Calculated properties

cubic C [Fd-3m], C knock-on, PKA coordinated by 4 C, 184-atom supercell, 0 K, recoil direction [-0.04 -0.73 1], 35° from the direction to a bonded neighbor, impact parameter 0.4 Å with the C atom 2.5 Å ahead, single trajectory, PKA energy 27.1 eV; r2SCAN molecular dynamics; final number of carbon vacancies (V_C): 0.00; total number of atoms left in interstitial, off-lattice or antisite positions: 2; number of same-species replacements: 0.00; distance between the initial and final positions of the primary knock-on atom (PKA): 0.8 Å
SiC [F-43m], recoiling C atom, bonded to 4 Si, 184-atom cell at 0 K, kicked about 3° off [100], 52° from pointing at a bonded neighbour, on a line that passes 0.2 Å from the C atom 4.3 Å ahead, one trajectory after a recoil of 18.8 eV; r2SCAN molecular dynamics; final number of carbon vacancies (V_C): 1; final number of silicon vacancies (V_Si): 0.00; total number of atoms left in interstitial, off-lattice or antisite positions: 2; number of same-species replacements: 0.00; distance between the initial and final positions of the primary knock-on atom (PKA): 3.5 Å